Calculated properties

| Crystal | Space group | System | Method | Remark | Result |
|---|---|---|---|---|---|
| Ca₃Cu₄Si₂ | C2/m, monoclinic | neutral Ca vacancy defect (13-fold site), 27-atom simulation cell | r²SCAN | - | DOS within ~0.4 eV of E_F 0.431 states/eV per atom |
| orthorhombic diantimony trisulfide | - | Ir dopant on a Sb site (3-fold site), 1/24 substitution | r2SCAN+D3(BJ) | - | ΔE_sub 0.82 eV |
| Mg₂Zn₃Se₄Te | R3m, rhombohedral | (112̄0) surface plane, 4.1 Å thick | HSE06 | - | surface energy per unit area 0.25 J/m² |
| Nb4WSi3 | I4/mcm | (100) surface, 9.9 Å film | PBEsol | - | surface energy per unit area 2.82 J/m² |
| MoRh₇ | Fm3̄m, cubic | - | r2SCAN+D3(BJ)-ATM | - | DOS within ~0.4 eV of E_F 1.092 states/eV per atom |
| Ca6Zn5Sn | Immm | - | HSE06 | - | calculated bandgap energy 0.00 eV |
| Mg₂AsPO₇ | Cm, monoclinic | neutral O vacancy defect (site 5 of 5), 55-atom simulation cell | RS-DDH | - | calculated maximum gap around the Fermi energy 6.993 eV; calculated energy gap between occupied and unoccupied states 6.993 eV |
| TaWN | P4/nmm, tetragonal | - | SCAN+rVV10 | - | mean atomic volume 12.3 Å³/atom |
| MgLaNO | Pca2₁, orthorhombic | (100) surface plane, 14.2 Å thick | HSE06 | - | CBM depth below vacuum 1.44 eV |
| Cr3Si-type Mo₃Pt | - | W dopant on a Mo site, 1/24 substitution | HSE06 | - | DOS within ~0.4 eV of E_F 0.815 states/eV per atom |
| In2GaAlTe4 | C2 | (100) surface, 7.0 Å film | PET-OMat-S (machine-learned potential) | - | surface energy per unit area 0.24 J/m² |
| Sr₂IrAuIn₄ | Amm2, orthorhombic | (010) surface plane, 6.7 Å thick | r²SCAN | - | mean NN distance 2.831 Å; z_max − z_min of the slab's atomic positions 4.857 Å; minimum atomic pair distance r_min 2.687 Å |
| cobalt distannide (CoSn₂) | I4/mcm, tetragonal | Rh dopant on a Co site, 1/8 substitution | HSEsol | - | DOS within ~0.4 eV of E_F 0.305 states/eV per atom |
| HfZr3VN5 | I4mm | neutral Zr vacancy (site 2 of 3), 50-atom cell, from the pure elements | PBEsol | not the ground state | E_form 3.06 eV |
| lead palladium oxide (PbPdO₂) | Imma, orthorhombic | neutral Pb vacancy defect, 32-site supercell, all Δμ = 0 relative to the elemental phases | SevenNet-0 (machine-learned potential) | - | E_form 2.55 eV |
| Cu3SbTe4 | I-42m | - | r²SCAN | - | unit-cell parameter a 6.077 Å; length of lattice vector c 12.09 Å |
| CuZnTe₂ | P3m1, trigonal | (112̄0) surface plane, 8.3 Å thick | PBEsol | - | work function Φ 5.24 eV |
| VRu₂Zn | P4/mmm, tetragonal | neutral Zn vacancy defect, 32-atom simulation cell | PBEsol | - | DOS within ~0.4 eV of E_F 0.791 states/eV per atom |
| Ga2Al2P3As | Pm | neutral Ga-on-Al antisite (next to 2 As and 2 P), 32-atom cell, from the pure elements | LDA | doubtful: it includes the strain energy of another functional's geometry | E_form 0.38 eV |
| Sc3Zn2Ga | P-3m1 | Ti substituting for Sc (8-fold site), 1 in 18 | OFR2 | doubtful: it includes the strain energy of another functional's geometry | ΔE_sub 0.58 eV |
| Mg2InBi | Pmmn | Hg substituting for In, 1 in 8 | r2SCAN+SOC | doubtful: it includes the strain energy of another functional's geometry | ΔE_sub -0.32 eV |
| WMoGeSi₃ | Cmcm, orthorhombic | (010) surface plane, 4.0 Å thick | HISS | - | work function Φ 4.66 eV |
| triiron silicide (Fe₃Si) | Fm3̄m, cubic | In dopant on a Si site, with 25% indium | r²SCAN | - | DOS within ~0.4 eV of E_F 0.719 states/eV per atom; spin polarization ratio near the Fermi energy -49.51 %; net spin magnetic moment per cell 28.16 Bohr magnetons; maximum spin magnetic moment on a single atom 2.721 Bohr magnetons |
| Pt₂Al₃ | P3̄m1, trigonal | Mg dopant on a Pt site, 1/18 substitution | r²SCAN | - | unit-cell parameter a 4.239 Å; length of lattice vector c 5.180 Å; average bond length at the dopant site (11 nearest neighbors) 2.779 Å; relative change in volume per atom 1.162 % |